When a neutral Sc atom on Al's site in AlN(0001) with adsorbed H (H on 3 of every 4 surface atoms, 1.00 nm² slab cell) is calculated with r2SCAN+rVV10 (remark: includes a rearrangement of the surface), the mean length of the Sc atom's bonds to the host (in the top atomic layer (a covered site)) is 2.09 Å, the mean nearest-neighbour Sc–host distance at a threefold site of the top atomic layer is 2.07 Å, the avg. Sc-host bond length (Sc in atomic layer 3) is 2.06 Å and the mean Sc-host bond length, fifth atomic layer is 2.06 Å. When a surface Ta atom (bonded to 5 N, and to Mo of the adsorbate; 0.5 Å below the adsorbate-free surface's top heavy atom) beside the adsorbed product of the step MoO2Cl2 → MoO2Cl* + Cl* on distorted, bare (100) slab of cubic TaN (adsorbed at an areal density of 0.65/nm²) is calculated with r2SCAN ΔSCF on r2SCAN+rVV10 geometries (remark: its lab check passed, but had no case like this; the thin slab distorts; the surface is metastable, as it has a lower form; the program warned about the relaxation's electronic state; the slab is probably too thin, so it may be 0.4 eV off; the product may have lower forms), the Ta 4f7/2 chemical shift referenced to the substrate's own Ta 4f7/2 line is -0.53 eV, the initial-state part of BE(Ta 4f7/2) − BE(substrate Ta 4f7/2) is -0.73 eV and the Ta 4f7/2 XPS shift due to final-state effects, measured from the substrate's own peak is 0.20 eV. We ran RPBE//rev-vdW-DF2 on the reaction CO2* → CO* + O* on Ru/Si-terminated CsCl-type RuSi(110) precovered with 6.2 CO per nm² (slab area 0.97 × 10⁻¹⁴ cm² per cell) (remark: not checked against measurements) and found that its energy change of the surface reaction, each species adsorbed on its own is -0.13 eV. When gaseous AlCl(NMe2) (name: chloro(dimethylamido)aluminium) is calculated with binary-encounter-Bethe (BEB) theory on Hartree-Fock orbitals with an ωB97M-V threshold (remark: this method missed its lab check), the σ_max (total electron-impact ionization) is 13.7 Å². We ran HSE06 on Li_Ga in monoclinic Ga2O3 (charge +1, spin 3/2, on the Ga site with 4 O at a mean 1.84 Å, about Cs symmetry, nucleus: Ga with 4 O at 1.82 to 1.89 Å, 3.54 Å from the atom with the most spin, mean of 2 alike) (remark: the ground state is unsure; the sign means little, as η is near 1) and found that its ⁶⁹Ga quadrupolar coupling constant CQ is -23.7 MHz and its asymmetry parameter η is 0.99. We ran PBEsol on r2SCAN geometries on Sc_Ta in cubic CTa (Fm-3m) (rich limits from the elemental reference phases or the onset of spontaneous vacancy formation, neglecting secondary compound phases) (remark: not checked against measurements) and found that its heat of solution of bulk scandium at the Ta-rich limit is -1.91 eV and its heat of solution of bulk scandium at the C-rich limit is -2.34 eV. When Ag_Ti in tetragonal O3PbTi is calculated with DD-RSH-CAM (remark: this charge state isn't settled), the d_min(Ag–O), q = -3 is 2.17 Å and the off-center distance of the Ag dopant, charge state -3 is 0.32 Å. When Ge at the Σ11 (113)[1-10] symmetric tilt grain boundary in fcc Cu (most stable site, one solute atom per 0.85 nm²) is calculated with r²SCAN, the d_min(Ge-Cu) at the Ge solute is 2.39 Å, the Bader partial charge of the Ge impurity atom is -0.03 e and the Voronoi volume of the Ge solute is 12.1 Å3. When a freestanding (101)-oriented tetragonal Hf0.5Zr0.5O2 (P42/nmc) thin film with a thickness of 6 cation layers (indexed with a 3.6 × 3.6 × 5.2 Å unit cell, Hf and Zr alternating plane by plane, unpassivated faces, 2 Sm at Hf sites plus 1 vacant O site per 45 Å² cell, dopants in the next-to-outermost cation layer) is calculated with r2SCAN+rVV10 (remark: not checked against measurements), the mean CN_eff(Sm) is 7.7, the average bond length around samarium is 2.367 Å, the average Bader charge of Sm is 2.15 e, the shortest Sm–Sm distance is 3.60 Å, the minimum Sm–oxygen vacancy separation is 4.01 Å and the average change in host bond vectors far from the dopant sites is 0.05 Å. When one P atom captured by the Ni monovacancy in trigonal Al3Ni2 (P-3m1) (P with 8 Al and 3 Ni neighbors) is calculated with r²SCAN (remark: rough, from a coarse k-mesh), the V_rel is 5.1 Å3. We ran ωB97X-D3(BJ) on the pre-reactive complex for gas-phase ligand exchange between WH2(O)F2 and SiH4 to form WH3(O)F and SiH3F (multiplicity = 1) and found that its length of the W–F bond that is cleaved in the reaction is 1.88 Å, its Mayer bond order for the tungsten–fluorine bond that undergoes cleavage in the reaction is 0.91, its length of the Si–H bond that is cleaved in the reaction is 1.50 Å, its Mayer bond order for the silicon–hydrogen bond that undergoes cleavage in the reaction is 0.82, its W-H internuclear distance for the bond formed in going from reactants to products is 2.38 Å and its MBO of the W–H bond that forms in the reaction is 0.11. When inward diffusion of N at the Al-terminated NiAl(100) surface (1.5 N atoms/nm², from its most stable site up to 2.15 Å deep to that 2.15 to 4.3 Å deep) is calculated with r2SCAN+rVV10 on rescaled rev-vdW-DF2 geometries (remark: not checked against measurements; run without spin, though it may be magnetic), the overall energy barrier without zero-point correction is 1.04 eV. When SiH3CH3* → SiH2CH3* + H* over Si-terminated CoSi2(111) in the presence of 5.4 CH3 per nm² (slab area 1.12 × 10⁻¹⁴ cm² per cell) is calculated with optB88-vdW//rev-vdW-DF2 (remark: not checked against measurements; the surface itself rearranges), the energy change of the surface reaction, each species adsorbed on its own is -0.86 eV. We ran r2SCAN+rVV10//rev-vdW-DF2 on the reaction SiH4* → SiH3* + H* on Si-terminated tetragonal WSi2(112) precovered with 4.0 N(CH3)2 per nm² (slab area 1.24 × 10⁻¹⁴ cm² per cell) (remark: the same calculation in rev-vdW-DF2 missed its lab check on clean surfaces' barriers; it binds differently on the clean surface) and found that its transition-state energy relative to that on the clean surface, both referenced to the gas phase is 0.29 eV. When the etch step (*O)3SiF + CH3F(g) → (*O)2SiF2 + *OCH3 (CH3F breaking the Si-O back bond) on a-SiO2 with 4.1 F atoms/nm² (at the Si atom initially bonded to one F (1.56 Å) and three O (1.61, 1.62, 1.64 Å), 1.61 Å bond cleaved, 1.45 nm² surface cell) is calculated with r2SCAN+rVV10 (remark: one patch of a glass that a learned potential made; one site of one small amorphous model; other bonds change too; the surface is metastable, as it has a lower form), the dipole change Δμ per cell along the outward surface normal (adsorbed-product state minus starting surface) is 0.14 e Å. When Ta_i in cubic O3Sc2 is calculated with HSE06 (remark: a lower state may be missing; an unsure finite-size correction; this method missed its lab check on levels), the emission FWHM at room temperature for electron capture in charge state +5 is 0.68 eV. We ran rev-vdW-DF2 on the dissociation of adsorbed AlCl3 into adsorbed AlCl2 and Cl on the Ta-covered, Al-terminated Al3Ta(110) surface (17.9 Ta nm⁻²) (slab area 1.4 × 10⁻¹⁴ cm² per cell) (remark: this method missed its lab check on clean surfaces' barriers; no saddle, as the path falls straight to the products; a reactant or product has no intact minimum; further bonds break past the saddle) and found that its maximum energy along the proposed reaction path, relative to the gas-phase reactant is -4.49 eV. When an O atom (bonded to 3 In; 2.72 Å from the defect) at an O vacancy holding one H (charge -1; as H on metal; the missing O was bonded to 3 Ga; nearest metals Ga at 1.7 Å, Ga at 1.7 Å, Ga at 1.7 Å, Ga at 3.5 Å and Ga at 3.7 Å) in amorphous In-Ga-Zn oxide (In:Ga:Zn = 1:4:1) is calculated with HSE06 on r2SCAN geometries (remark: such values missed their lab check; a learned potential made the glass; metals trap two of the electrons, and in HSE06 such forms are almost never as stable as charge +1), the electric quadrupole coupling constant C_Q of the O-17 nucleus is 6.07 MHz. When the reaction Hf(NH)F* → Hf(NH)* + F* on Hf/N-terminated HfN(100) is calculated with rev-vdW-DF2, the transition-state Hf–F bond length for the bond being broken is 3.52 Å, the rigid-slab imaginary frequency at the first-order saddle point, given as a positive number is 105 cm⁻¹, the Bader charge on the adsorbate in the transition state (net) is -0.97 e and the zero-point energy contribution to the forward activation barrier is -0.03 eV. We ran PBEsol on HSE06 geometries on a nearest-neighbor Li_Al–Mg_Al pair in AlN (charge -1, spin 1, about Cs symmetry, nucleus: Al with 4 N at 1.87 to 1.91 Å, 5.0 Å from the atom with the most spin) and found that its ²⁷Al CQ is 4.45 MHz and its local spin population from Voronoi analysis is 0.003 electrons. We ran HSE06 on a nearest-neighbor O_F–Y_Ca pair in α-CaF2 (minimum-energy configuration at every charge state) (remark: not checked against measurements) and found that its (0/+1) level relative to the valence band maximum is 3.17 eV, its pressure coefficient of the energy separation from the VBM up to the (+1/0) level is -12 meV/GPa and its pressure dependence of the (+1/0) level depth below EC, d(EC − ET)/dP is 88 meV/GPa. We ran LC-ωPBE-D3(BJ)/SMD//B3LYP-D4 on aqueous-phase scission of the germanium–oxygen bond in GeH(SiH3)2-OH (a molecular model for SiGe) by HF (3 added explicit waters, c(etchant) = 1 mol/L, along the associative path) (remark: this method missed its lab check; the change with temperature is unreliable) and found that its log10 k (Eyring, per bond, k in s⁻¹, 80 °C, 1 M etchant) is 2.3. We ran r²SCAN on Zr migration by the interstitial mechanism in α-quartz GeO2 (P3121) (path: the lowest for long-range travel along one line, charge +4) (remark: not checked against measurements) and found that its activation energy for migration is 0.92 eV. We ran r2SCAN-D4//ωB97X-D3(BJ) on the product complex of the gas-phase abstraction Ir(acac)3 + OH → Ir(CH3C(O)CHC(CH2)O)(acac)2 + H2O (doublet; acac: acetylacetonate) (remark: not checked against measurements) and found that its relative enthalpy at 298 K (vs. separated reactants) is -141.5 kJ mol⁻¹. We ran HSE06 on substitutional germanium (Ge_Hf) near the interface in an amorphous HfO2-on-InGaZn4O7 stack, both layers amorphous (5-coordinated site (all O) in amorphous HfO2, 1.1 Å away from interface 1) (remark: one site in one model; includes a wider rearrangement of the stack; involves a charge at which the stack's own anions bond to each other; this method missed its lab check; includes rebonding) and found that its 1D configuration coordinate offset ΔQ, charge states +2/0 is 15.5 amu^½ Å. When a shorted capacitor of tetragonal (P4mm) BaTiO3 (001) on SrO-ended SrRuO3(001) and under Al(001) (17 cation planes thick, ending in TiO2, cubic perovskite SrRuO3 and fcc Al strained to fit the film, abrupt single-domain model, polarized away from the top interface, reached by spontaneous reversal from the opposite polarity) is calculated with TASK on r2SCAN+rVV10 geometries (remark: the same calculation in HSE06 missed its lab check; an electrode reconstructed; carriers spilled into the film in r2SCAN+rVV10, so barriers and fields reflect a pinned band edge, not the interface), the φBn at the interface where P points from the electrode into the film is -0.32 eV, the n-type Schottky barrier with polarisation pointing towards the interface is 0.15 eV, the Φp (P pointing away from the interface) is 2.94 eV and the φBp at the interface where P points from the film into the electrode is 2.48 eV. When a nearest-neighbor H_i–H_i pair in theta-Al2O3 (charge +1, spin 1/2, about C1 symmetry, nucleus: H with 1 O at 1.55 Å, part of the defect and with the most spin) is calculated with PBEsol on HSE06 geometries (remark: this charge is never the stable one), the ¹H Fermi contact coupling is 878 MHz, the ¹H dipolar hyperfine coupling T (A∥ = a_iso + 2T) is 7.50 MHz and the local spin population from Voronoi analysis is 0.508 electrons. We ran CCSD(T)//ωB97X-D3(BJ) on the gas-phase dissociation GeMe(OMe)2 → Ge(OMe)2 + CH3 (remark: not checked against measurements) and found that its bond dissociation energy (BDE) at 0 K is 0.96 eV. When dissolved Nb in HfC (Fm-3m) (rich limits set by the pure elements or spontaneous vacancies, ignoring other compounds) is calculated with optB86b-vdW on r2SCAN geometries (remark: the same calculation in r2SCAN missed its lab check), the Q (V_Hf mechanism, equilibrium, Hf-rich, from the most stable site) is 14.28 eV and the activation energy for Hf-vacancy-mediated diffusion at equilibrium under C-rich conditions, referenced to the most stable site is 12.86 eV. When a bilayer of GaSe-type Ga2SSe (Se-Ga-Ga-S from the bottom) on GaSe in AbbA BccB stacking (stacking order: bottom → top, anions: uppercase, in-plane lattices: strained to match) is calculated with optB86b-vdW (remark: not checked against measurements), the valence band edge Ev relative to the vacuum above the top surface is -5.969 eV and the conduction-band minimum (CBM) measured from the upper-surface vacuum level is -4.404 eV. When an ordered monolayer of the sulfonic acid C12H26O3S (R-SO3H → RSO3* + ½ H2, R = dodecyl) on bare Pt(111) (3.75 molecules per nm², 1 per cell) is calculated with r2SCAN+rVV10 on rev-vdW-DF2 geometries (remark: not checked against measurements), the per-molecule reaction energy ΔEr (from the uncoated surface and gaseous reactant, ΔEr < 0 favorable) is -1.59 eV and the substrate workfunction (WF) before SAM deposition is 5.84 eV. When the band of the C-H stretch of CH3 bonded to N (the lower in wavenumber of 2 such; one mode per cell) at the reacting site after the step SiMe3(NMe2) → SiMe3* + NMe2* on adsorbate-free β-Si3N4(0001) surface (computational cell 1.5 nm² in area) is calculated with r2SCAN+rVV10 (remark: not checked against measurements; the product may have lower forms), the IR intensity per cell with the field normal to the surface is 18 km/mol.